IrB3 (P63/mmc, No. 194), neutral iridium vacancy, 32-atom cell, Ir-rich
functional: MACE-MPA-0 (machine-learned potential)
ΔEf: 1.39 eV

Ga7AlAs7Sb (R3m, No. 160), neutral antimony-on-gallium antisite (site 3 of 7), 48-atom cell
functional: r2SCAN+rVV10
remark: doubtful
total spin magnetic moment of the cell: 0.156 μ_B
highest spin moment of any atom: 0.022 μ_B